DFT results

formula & system & method & CQ(⁶⁹Ga) [MHz] & asymmetry parameter of the electric-field-gradient (EFG) tensor & N↑ − N↓ in the atom's Voronoi cell [electrons] & integrated s spin density inside the atomic PAW sphere [electrons] & p-orbital spin population in the atom's PAW sphere [electrons] & Nd↑ − Nd↓ in the atom's PAW sphere [electrons] \\
\hline
GaN & Mg-Be pair (Mg_Ga–Be_Ga), charge -1, spin 1/2, about C1 symmetry, nucleus: Ga with 4 N at 1.94 to 1.96 Å, 3.43 Å from the atom with the most spin & HSE06 & -8.82 & 0.52 & -0.003 & -0.001 & -0.002 & 0.001 \\